Computed values

Calculations on Ge-doped InGaZnO4 (R3m, 4% of Zn sites, 4.9×10²⁰ cm⁻³) (Ga and Zn on separate crystal planes, periodically arranged neutral dopants, cell fixed to the undoped r2SCAN one, spin-orbit interaction omitted) with TASK on r2SCAN geometries (remark: not checked against measurements) yield a Fermi level above the conduction band edge (undoped host with as many electrons in rigid bands) of 1.051 eV and a density of states at the Fermi level (undoped host with as many electrons in rigid bands) of 1.7e+21 per eV per cm³.